DFT results

Calculations on tetragonal K2PaUS6 in P4/mmm, No. 123 with r2SCAN+rVV10 yield an atomic volume of 28 Å3/atom. Calculations on cubic ZrTiMoIr in F-43m, No. 216 with r2SCAN meta-GGA yield an atomic volume of 16 Å3/atom. With r2SCAN+rVV10, we obtain for monoclinic PoAt2Br6 in C2/c, No. 15 an atomic volume of 39 Å3/atom. Calculations on orthorhombic SrCa2Au4 in Immm, No. 71 with r2SCAN meta-GGA yield an atomic volume of 26 Å3/atom. Calculations on tetragonal Cr2MnZn in P4mm, No. 99 with r2SCAN meta-GGA yield an atomic volume of 14 Å3/atom. With r2SCAN+U, we obtain for monoclinic CaMnGe2O7 in C2, No. 5 an atomic volume of 12 Å3/atom. With r2SCAN meta-GGA, we obtain for monoclinic Sc3InSn2 in C2/c, No. 15 an atomic volume of 23 Å3/atom. Calculations on LiPd2AgH2 in Cmmm with r2SCAN meta-GGA yield an atomic volume of 11 Å3/atom.